Computed values

We ran DFT (PBE) on Cd3Cu3P4 [P-42m] (at 4 gigapascals) and found that its change in cell volume is -4.888 %.

We ran DFT (PBE) on Sr2ZrNbO6 [P4/mmm] (at 4 GPa) and found that its change in cell volume is -2.332 %.

When Sr2HfTiO6 [P4/mmm] (at 10 gigapascals) is calculated with DFT (PBEsol), the change in cell volume is -4.898 %.

We ran DFT (r2SCAN) on ZrVN2 [R-3m] (at 2 gigapascals) and found that its change in cell volume is -0.706 %.

When Sn6C5Ge [P3m1] (at 8 gigapascals) is calculated with DFT-LDA, the change in cell volume is -5.773 %.

We ran DFT (PBEsol) on L10 PtFe (at 1.5 gigapascals) and found that its change in cell volume is -0.666 %.

We ran DFT (r2SCAN) on InF3 [R-3c] (at 15 GPa) and found that its change in cell volume is -19.67 %.

When Ni2AsSb [P-6m2] (at 2 gigapascals) is calculated with DFT (PBEsol), the change in cell volume is -1.346 %.

When Sc5Al3N8 [R-3m] (at 12 GPa) is calculated with DFT (r2SCAN), the change in cell volume is -4.619 %.

When Sr2SnZrO6 [P4/mmm] (at 9 gigapascals) is calculated with DFT (PBEsol), the change in cell volume is -4.842 %.

We ran DFT (PBEsol) on ScCu2 [I4/mmm] (at 10 gigapascals) and found that its change in cell volume is -7.161 %.

When Ta2CrN3 [P-62m] (at 12 gigapascals) is calculated with DFT (PBEsol), the change in cell volume is -3.418 %.

When NbSiC2 [P63mc] (at 4 gigapascals) is calculated with DFT (PBE), the change in cell volume is -2.015 %.

We ran PBE+D3(BJ) on Ga2TeSe [P-6m2] (at 4 gigapascals) and found that its change in cell volume is -9.404 %.

When Fe4Co3 [R3] (at 10 gigapascals) is calculated with DFT (PBE), the change in cell volume is -12.50 %.

When YAlO3 [R32] (at 4 GPa) is calculated with DFT (PBEsol), the change in cell volume is -2.131 %.